DFT results

DFT-r2SCAN predicts that SnHg2TeSSe [P21] has a hole effective mass (harmonic mean over directions) of 0.898 m₀.
GLLB-SC predicts that half-Heusler HfPtGe has a hole effective mass (harmonic mean over directions) of 0.297 m₀.
DFT (LDA) predicts that MgZn4SeTe4 [Imm2] has a hole effective mass (harmonic mean over directions) of 0.227 m₀.
mBEEF predicts that HfZr₂S₆ [C2/m] has a hole effective mass (harmonic mean over directions) of 0.865 m₀.
DFT-r2SCAN gives Li₂Tl₂SSe₃ [C2] a hole effective mass (harmonic mean over directions) of 0.424 m₀ and a highest zone-center phonon frequency of the computed cell of 365.2 cm-1.
r2SCAN+rVV10 gives AlIn₃O₆ [R3] (remark: doubtful) a hole effective mass (harmonic mean over directions) of 2.687 m₀.
v2-sregTM predicts that SnSi₂Ge₃ [Imm2] has a hole effective mass (harmonic mean over directions) of 0.117 m₀.
DFT-r2SCAN predicts that Zn₃AsClI₂ [Pm] has a hole effective mass (harmonic mean over directions) of 0.335 m₀.
DFT-PBEsol predicts that Al₃PAs₂ [P6₃mc] has a hole effective mass (harmonic mean over directions) of 0.318 m₀, a G_Hill of 40.02 GPa, an E_VRH of 102.3 GPa, a single-crystal elastic constant C11 of 136.1 GPa and a single-crystal elastic constant C12 of 53.93 GPa.
DFT-PBEsol predicts that Cs₄Rb₂OTe₂ [C2/m] (remark: doubtful) has a hole effective mass (harmonic mean over directions) of 2.866 m₀.
MS-B86bl predicts that CsScSSe [R3m] (remark: doubtful) has a hole effective mass (harmonic mean over directions) of 0.597 m₀.
DFT-PBEsol gives Na2Li2SrP2 [R-3m] (remark: doubtful) a hole effective mass (harmonic mean over directions) of 0.405 m₀.
WC gives Li₂Ba₂ZrS₅ [C2/m] a hole effective mass (harmonic mean over directions) of 0.616 m₀.
DFT-r2SCAN gives Ga₆NP₄As [R3] a hole effective mass (harmonic mean over directions) of 0.381 m₀ and a highest zone-center phonon frequency of the computed cell of 509.4 cm-1.
r2SCAN-L gives MgSnZn₂O₄ [Pmm2] (remark: doubtful) a hole effective mass (harmonic mean over directions) of 0.917 m₀.
DFT-PBEsol gives BaCaTiSe₄ [P4/nbm] (remark: doubtful) a hole effective mass (harmonic mean over directions) of 3.609 m₀.
DFT-PBEsol predicts that BaGaAlS4 [P4/nbm] has a hole effective mass (harmonic mean over directions) of 0.688 m₀, a G_Hill of 19.00 GPa, an E_VRH of 48.24 GPa, a single-crystal elastic constant C11 of 59.36 GPa, a single-crystal elastic constant C12 of 17.46 GPa and a single-crystal elastic constant C13 of 17.27 GPa.
DFT-PBEsol gives MgBeGe₂As₄ [I4̄] a hole effective mass (harmonic mean over directions) of 0.159 m₀, a G_Hill of 34.60 GPa, an E_VRH of 88.15 GPa, a single-crystal elastic constant C11 of 95.00 GPa, a single-crystal elastic constant C12 of 48.88 GPa and a single-crystal elastic constant C13 of 49.04 GPa.
LDA (VWN) predicts that Ca₄N₂HI [R3̄m] has a hole effective mass (harmonic mean over directions) of 0.553 m₀.
WC gives Cs₂ScCl₅ [P4/mmm] (remark: doubtful) a hole effective mass (harmonic mean over directions) of 1.681 m₀.
PBEsol+SOC gives Mg2BN2I [C2/c] (remark: doubtful) a hole effective mass (harmonic mean over directions) of 1.513 m₀.
rVV10 predicts that Pb₂TeI₂ [R3̄m] has a hole effective mass (harmonic mean over directions) of 0.370 m₀, a G_Hill of 11.01 GPa, an E_VRH of 28.42 GPa, a single-crystal elastic constant C11 of 41.57 GPa and a single-crystal elastic constant C12 of 13.18 GPa.
DFT-HSE06 predicts that Na₅F₄Br [I4/m] (remark: doubtful) has a hole effective mass (harmonic mean over directions) of 5.706 m₀.
DFT-HSE06 gives CaZrHf₂O₇ [C2] (remark: doubtful) a hole effective mass (harmonic mean over directions) of 2.279 m₀.
DFT-PBEsol gives Ca2SnTe3 [P-3m1] a hole effective mass (harmonic mean over directions) of 0.309 m₀, a G_Hill of 24.81 GPa, an E_VRH of 62.20 GPa, a single-crystal elastic constant C11 of 71.87 GPa and a single-crystal elastic constant C12 of 21.04 GPa.
DFT-PBEsol gives Rb₂K₂Sr₃CaBi₄ [Fmm2] (remark: doubtful) a hole effective mass (harmonic mean over directions) of 0.962 m₀.
DFT (LDA) gives Ba₃SeTe₂ [Immm] a hole effective mass (harmonic mean over directions) of 0.391 m₀.
DFT (LDA) predicts that Li₁₂Sb₃As [Pm3̄m] has a hole effective mass (harmonic mean over directions) of 0.292 m₀.
DFT-r2SCAN gives Zn₇S₄TeSe₂ [Cm] a hole effective mass (harmonic mean over directions) of 0.395 m₀.
DFT-HSE06 predicts that InGa₅As₅Sb [P3m1] (remark: doubtful: the gap is so narrow that the bands may be inverted) has a hole effective mass (harmonic mean over directions) of 0.121 m₀.
TASK predicts that Al₂S₂ClBr [Cm] (remark: doubtful) has a hole effective mass (harmonic mean over directions) of 1.333 m₀.
DFT-PBEsol gives MgB₂SiN₄ [I4̄2m] (remark: doubtful) a hole effective mass (harmonic mean over directions) of 1.787 m₀.